{"compound": "tetragonal MnPd(101) deposited on hexagonal Mg(0001)", "method": "r2SCAN+rVV10", "work of separation (WoS) [J m⁻²]": 2.22, "shortest nearest-neighbor distance across the interface [Å]": 2.57, "V_CPD [eV]": 0.940}
{"compound": "cubic TiW(111) [bcc (111)] deposited on hexagonal Si3N4(0001)", "method": "r2SCAN+rVV10", "remark": "this method failed a lab check: work of separation", "work of separation (WoS) [J m⁻²]": 4.21}
{"compound": "cubic CsPbBr3(110) deposited on hexagonal Ba4Ta2O9(10-10)", "method": "r2SCAN+rVV10", "work of separation (WoS) [J m⁻²]": 0.735, "shortest nearest-neighbor distance across the interface [Å]": 2.32, "interface dipole [eV]": 1.76}
{"compound": "cubic Al(110) deposited on orthorhombic LaScO3(100)", "method": "r2SCAN+rVV10", "remark": "this method failed a lab check: work of separation", "work of separation (WoS) [J m⁻²]": 1.76}
{"compound": "orthorhombic Zn2SnO4(010) [spinel (110)] deposited on cubic BAs(110)", "method": "r2SCAN+rVV10", "work of separation (WoS) [J m⁻²]": 2.69, "shortest nearest-neighbor distance across the interface [Å]": 1.40, "interface dipole [eV]": -0.970}
{"compound": "Fm-3m Au(111) on P2/c ZnWO4(010)", "method": "r2SCAN+rVV10", "remark": "this method failed a lab check: work of separation", "work of separation (WoS) [J m⁻²]": 0.594}
{"compound": "I41/amd YSi2(103) on P63/mmc Ti3AlC2(0001)", "method": "r2SCAN+rVV10", "work of separation (WoS) [J m⁻²]": 3.55, "shortest nearest-neighbor distance across the interface [Å]": 2.48, "V_CPD [eV]": -0.430}
{"compound": "hexagonal Ta2GaC(0001) deposited on cubic Al(111)", "method": "r2SCAN+rVV10", "work of separation (WoS) [J m⁻²]": 3.95, "shortest nearest-neighbor distance across the interface [Å]": 2.63, "V_CPD [eV]": 0.927}